an extra Mo atom in amorphous SiO2, charge 0, mean over cells' lowest sites | PBEsol on r2SCAN geometries (remark: not checked against measurements; a learned potential made the glass) | E$_{sol}$ vs. bulk Mo 5.43 eV | solution energy referenced to the isolated Mo atom -1.68 eV
tetragonal TiAlN$_2$ in I4$_1$/amd, $\mathrm{Co_{i}}$ defect, chemically ordered alloy | optB86b-vdW on r2SCAN geometries (remark: not checked against measurements) | impurity formation energy of Co with μ_Co = E$_{bulk}$(Co) 5.91 eV
a-SiOCN containing 11 at.% H (Si$_{40}$O$_{40}$N$_{18}$C$_{10}$H$_{14}$ cell), one He atom, lowest-energy interstitial site of one cell, centre 2.88 Å from the nearest pristine host atom, shortest contact with the host He···H 2.87 Å | r2SCAN+rVV10 (remark: not checked against measurements; the glass is a bond-switching model) | incorporation energy relative to the isolated gas species (negative if bound) -0.04 eV | E$_{sol}$(with ZPE) − E$_{sol}$(without ZPE) 0.01 eV
tetragonal titanium aluminide (TiAl) in P4/mmm, $\mathrm{S_{i}}$ defect, S incorporated from H$_2$S with loss of H$_2$, at its preferred site coordinated to 4 Ti and 2 Al | r²SCAN (remark: not checked against measurements; run without spin, though r2SCAN would give the crystal moments) | E$_{sol}$ (no ZPE) 0.64 eV | E$_{sol}$ (with ZPE) 0.58 eV
cubic scandium trialuminide (Al$_3$Sc) in Pm-3m, $\mathrm{Ge_{Al}}$ defect | PBEsol on r2SCAN geometries (remark: not checked against measurements) | heat of solution of germanium (references: bulk Ge and bulk Al) 0.12 eV
cubic titanium nitride (TiN) in Fm-3m, $\mathrm{Mo_{Ti}}$ defect | PBEsol on r2SCAN geometries (remark: not checked against measurements) | heat of solution of molybdenum (references: bulk Mo and bulk Ti) 3.01 eV
cubic zirconium nitride (ZrN) in Fm-3m, $\mathrm{Cu_{Zr}}$ defect, element-rich limits at μ$_i$ = μ$_i$(pure element) or where a vacancy formation energy reaches zero, other compounds neglected | PBEsol on r2SCAN geometries (remark: not checked against measurements) | defect formation energy of dissolved Cu, Zr-rich chemical potentials, bulk Cu reference 3.99 eV | defect formation energy of dissolved Cu, N-rich chemical potentials, bulk Cu reference 1.02 eV
an extra Na atom in organosilicate glass (SiCOH) with two methyl groups to three Si, charge +1, Fermi level at mid-gap, mean over cells' lowest sites | r2SCAN+rVV10 on r2SCAN geometries (remark: not checked against measurements; the glass is a bond-switching model) | E$_{sol}$ vs. bulk Na -1.53 eV | solution energy referenced to the isolated Na atom -2.66 eV